oxygen-vacancy–nitrogen complex near the amorphous SiO2/amorphous InGaZnO4 interface (model no. 2), 1.3 Å deep in a-InGaZnO4, measured from interface 2 by HISS (remark: one site in one model; the glass itself may hold the carrier; includes a wider rearrangement of the stack; the same calculation in HSE06 missed its lab check) → ε(+2/-1) − E_VBM, a-InGaZnO4 2.66 eV
oxygen vacancy near the a-Al2O3/a-InGaZnO4 interface, 3-coordinated site (all Ga) in amorphous InGaZnO4, 3.8 Å away from interface 1 by r2SCAN (remark: one site in one model; one charge is only metastable; the glass itself may hold the carrier; a nearby site is lower; a lower state of another sort isn't counted; not converged with the cell's size; a lower structure may be missing; the same calculation in HSE06 missed its lab check) → ε(+2/0) − E_VBM, a-InGaZnO4 1.99 eV